Computed values

Q: What does r2SCAN give for cubic KAgNiF6 (F-43m, #216)?
A: The calculated density is 4.43 g/cc and the cohesive energy Ec is 3.53 eV atom⁻¹.

Task: estimate the r2SCAN result for cubic Ba3WO6 (Fm-3m, #225).
Answer: calculated density 6.62 g/cc, energy relative to the most stable decomposition products 106 meV/atom and cohesive energy Ec 5.93 eV atom⁻¹